Calculated properties

We ran r²SCAN on Pb3CdSe4 in C2/m (+1.5% biaxial strain in the (100) plane) and found that its mean electron effective mass is 0.21 m_e. When RuFe3C4 in R3 (-2.25% biaxial strain in the (11-20) plane, other dimensions held) is calculated with GLLB-SC (remark: doubtful), the mean electron effective mass is 1.43 m_e. When ordered W0.5Mo0.5S0.5Se1.5 in P3m1 (+4.5% shear strain between [1-100] and [11-20]) is calculated with PBE (remark: doubtful), the mean electron effective mass is 0.56 m_e. We ran optB88-vdW on ScN in P63/mmc (-1.5% biaxial strain in the (0001) plane) and found that its mean electron effective mass is 0.37 m_e. When SnCSi2O8 in C2 (+3% biaxial strain in the (010) plane) is calculated with PBE+D3(BJ), the mean electron effective mass is 0.72 m_e. We ran PBE on YLaTa2O8 in C2 (remark: doubtful) and found that its mean electron effective mass is 1.37 m_e. When ordered Mg0.6Zn0.4O in R-3m (-4.5% biaxial strain in the (0001) plane) is calculated with r²SCAN, the mean electron effective mass is 0.38 m_e. When ScNbO4 (scandium niobate) in Cmmm is calculated with r²SCAN, the mean electron effective mass is 0.87 m_e. When Bi5Sb3Se12 in Pm is calculated with PBE+D3(BJ), the mean electron effective mass is 0.22 m_e. When CdInGaO4 in R3m (on the lattice of CdInAlO4) is calculated with PBEsol, the mean electron effective mass is 0.16 m_e. When ordered InTe0.25Se0.5S0.25 in R3m is calculated with r²SCAN, the mean electron effective mass is 0.09 m_e. We ran PBE on Sc2O2Se in I4/mmm and found that its mean electron effective mass is 2.93 m_e. We ran PBE on Sn3SSeTe in I4mm and found that its mean electron effective mass is 0.21 m_e. When ordered Sn0.5Si0.5O2 in C2221 is calculated with r²SCAN, the mean electron effective mass is 0.57 m_e. We ran AM05 on Li2TiWO6 in P4/m (on the lattice of Li2SnWO6) and found that its mean electron effective mass is 0.48 m_e. We ran PBE on ordered LiGa0.5Al0.5O2 in C2/m (+3% biaxial strain in the (010) plane) and found that its mean electron effective mass is 0.44 m_e. We ran SCAN on CaSnO2 in Pmma and found that its mean electron effective mass is 0.27 m_e. When Ba2ScNbO6 in P4/mmm (-3% biaxial strain in the (001) plane) is calculated with PBEsol (remark: doubtful), the mean electron effective mass is 0.41 m_e. We ran PBE on Pb2TiSnO6 in I4/m and found that its mean electron effective mass is 0.38 m_e. When Ca3SnI8 in P3m1 (+1% biaxial strain in the (0001) plane) is calculated with LDA, the mean electron effective mass is 0.37 m_e. When YScAlN3 in Imm2 (at 4 GPa) is calculated with PBE (remark: doubtful), the mean electron effective mass is 0.29 m_e. When Na2CuBr3 in P-3m1 is calculated with PBEsol, the mean electron effective mass is 0.27 m_e. When Al2SeS in P-6m2 is calculated with PBE+D3, the mean electron effective mass is 0.71 m_e. We ran PBE on Li4NH (lithium nitride hydride) in I41/a (+1% biaxial strain in the (100) plane) and found that its mean electron effective mass is 0.48 m_e.